According to PW6B95-D3(BJ)//ωB97X-D3(BJ), the prereactive complex in the gas-phase abstraction reaction of Br atoms with SiH3N(CH3)2 forming SiH2N(CH3)2 and HBr (doublet) (remark: not checked against measurements) has a relative enthalpy ΔH at 298 K (isolated reactants taken as zero) of -61.6 kJ mol⁻¹. According to ωB97M-V//ωB97X-D3(BJ), the reactant complex for gas-phase abstraction from RhH(CO)4 by NH2 to give Rh(CO)4 and NH3 (doublet) (remark: not checked against measurements) has a relative enthalpy ΔH at 298 K (isolated reactants taken as zero) of -7.0 kJ mol⁻¹.